We ran r²SCAN on a Zn atom (bonded to 4 O; 2.46 Å from the defect) at an O vacancy holding one H (charge -1; as H on metal; the missing O was bonded to 1 Ga and 2 Zn; nearest metals Zn at 1.5 Å, Ga at 1.6 Å, Zn at 1.9 Å, Ga at 3.2 Å and Zn at 3.2 Å) in amorphous Ga-Zn oxide (Ga:Zn = 1:2) (remark: such values missed their lab check; a learned potential made the glass; metals trap two of the electrons, and in HSE06 such forms are almost never as stable as charge +1) and found that its quadrupole coupling C_Q of ⁶⁷Zn is 25.6 MHz and its field-gradient asymmetry η is 0.57.

When a Zn atom (bonded to 4 O; 3.38 Å from the defect) at interstitial H (charge +1; as a hydroxyl; nearest metals Zn at 2.4 Å, Zn at 2.5 Å, Zn at 2.6 Å, Zn at 2.8 Å and Zn at 2.8 Å) in amorphous gallium zinc oxide with an atomic Ga:Zn ratio of 1:5 is calculated with HSE06 on r²SCAN geometries (remark: such values missed their lab check; a learned potential made the glass), the quadrupole coupling C_Q of ⁶⁷Zn is 30.7 MHz.

We ran r²SCAN on a Zn atom (bonded to 4 O; 3.47 Å from the defect) at interstitial H (charge -1; as H on metal; nearest metals Zn at 1.6 Å, Zn at 1.6 Å, Zn at 2.6 Å, Zn at 2.7 Å and Zn at 2.9 Å) in amorphous indium zinc oxide with an atomic In:Zn ratio of 1:5 (remark: such values missed their lab check; a learned potential made the glass; the structure isn't a minimum in HSE06; usually not the lowest form at this charge; includes a lasting rearrangement of the glass) and found that its quadrupole coupling C_Q of ⁶⁷Zn is 22.8 MHz and its field-gradient asymmetry η is 0.28.

When a Zn atom (bonded to 4 O at 1.94 to 2.02 Å) in amorphous In-Ga-Zn-O (In:Ga:Zn = 2:1:3) (quenched sample no. 5, free of defects) is calculated with r²SCAN with semicore states (remark: such values missed their lab check; a learned potential made the glass), the quadrupole coupling C_Q of ⁶⁷Zn is -20.1 MHz.

We ran LAK on r²SCAN geometries on a Zn atom (bonded to 4 O at 1.94 to 2.05 Å) (the higher in coupling of 2 such) in amorphous In-Zn oxide (In:Zn = 1:2) (defect-free, quenched sample 5) (remark: such values missed their lab check; a learned potential made the glass) and found that its quadrupole coupling C_Q of ⁶⁷Zn is -12.1 MHz.

When a Zn atom (bonded to 4 O; 2.60 Å from the defect) at interstitial H (charge -1; as a hydroxyl; nearest metals Ga at 2.5 Å, Zn at 2.6 Å, Zn at 2.7 Å, Ga at 2.7 Å and Ga at 3.6 Å) in amorphous gallium zinc oxide with an atomic Ga:Zn ratio of 1:1 is calculated with LAK on r²SCAN geometries (remark: such values missed their lab check; a learned potential made the glass; metals trap two of the electrons; includes a lasting rearrangement of the glass), the quadrupole coupling C_Q of ⁶⁷Zn is -19.0 MHz.

When a Zn atom (bonded to 4 O; 2.61 Å from the defect) at an O vacancy with one H 2.9 Å away (charge -1; as H on metal; the missing O was bonded to 1 Ga and 2 Zn; the metals nearest to the vacant site are Ga at 1.5 Å, Zn at 1.7 Å, Zn at 1.8 Å, Zn at 2.7 Å and Ga at 3.3 Å) in amorphous In-Ga-Zn-O (In:Ga:Zn = 1:3:6) is calculated with HSE06 on r²SCAN geometries (remark: such values missed their lab check; a learned potential made the glass; metals trap two of the electrons, and in HSE06 such forms are almost never as stable as charge +1), the quadrupole coupling C_Q of ⁶⁷Zn is 28.6 MHz.

When a Zn atom (bonded to 4 O at 1.88 to 2.08 Å) in amorphous In-Ga-Zn-O (In:Ga:Zn = 2:3:1) (quenched sample no. 8, free of defects) is calculated with r²SCAN with semicore states (remark: such values missed their lab check; a learned potential made the glass), the quadrupole coupling C_Q of ⁶⁷Zn is 23.4 MHz.

When a Zn atom (bonded to 4 O at 1.93 to 2.01 Å) in amorphous indium zinc oxide with an atomic In:Zn ratio of 1:3 (quenched sample no. 7, free of defects) is calculated with LAK on r²SCAN geometries (remark: such values missed their lab check; a learned potential made the glass; the sign means little, as η is near 1), the quadrupole coupling C_Q of ⁶⁷Zn is -15.8 MHz.

When a Zn atom (bonded to 4 O; 3.97 Å from the defect) at an O vacancy (charge +2; the missing O was bonded to 3 In and 1 Zn; nearest metals Zn at 2.1 Å, In at 2.4 Å, In at 2.5 Å, In at 3.0 Å and Zn at 3.7 Å) in amorphous indium zinc oxide with an atomic In:Zn ratio of 2:1 is calculated with HSE06 on r²SCAN geometries (remark: such values missed their lab check; a learned potential made the glass; includes a lasting rearrangement of the glass), the quadrupole coupling C_Q of ⁶⁷Zn is 24.5 MHz.